Q: What does HSE give for a (110) slab of ordered Ba0.75Ca0.25 in P4/mmm, no. 123 (6.8 Å slab)?
A: The vacuum work function is 2.32 eV.

Task: estimate the r²SCAN result for an isolated sheet of CaC12 in P6/mmm, no. 191 (2L).
Answer: vacuum work function 3.50 eV